When Al2Mg (Fd-3m, #227) (+0.75% biaxial strain in the (001) plane) is calculated with PBEsol, the lowest optical phonon at the zone centre (negative if imaginary) is 110.8 cm⁻¹.
We ran SevenNet-0 (machine-learned potential) on Ni5PtFe4 (P2/m, #10) and found that its lowest optical phonon at the zone centre (negative if imaginary) is 60.46 cm⁻¹.
When Ti6C5N (P-3m1, #164) is calculated with SevenNet-0 (machine-learned potential), the lowest optical phonon at the zone centre (negative if imaginary) is 100.2 cm⁻¹.
When rock salt RbF (-3% biaxial strain in the (110) plane) is calculated with PET-MAD-S 1.6 (machine-learned potential), the lowest optical phonon at the zone centre (negative if imaginary) is 150.0 cm⁻¹.
We ran PBEsol on B2 PdAl (+0.8% uniaxial strain along [110]) and found that its lowest optical phonon at the zone centre (negative if imaginary) is 233.1 cm⁻¹.
We ran PBE on InAlPAs (P3m1) (+1.5% uniaxial strain along [11-20]) and found that its lowest optical phonon at the zone centre (negative if imaginary) is 67.29 cm⁻¹.
When HgCdSSe (P3m1, #156) (+0.8% uniaxial strain along [0001]) is calculated with Stillinger-Weber (force field), the lowest optical phonon at the zone centre (negative if imaginary) is 64.63 cm⁻¹.
When VNb3Ti2N6 (Cm, #8) is calculated with PET-OMat-S (machine-learned potential), the lowest optical phonon at the zone centre (negative if imaginary) is -58.51 cm⁻¹.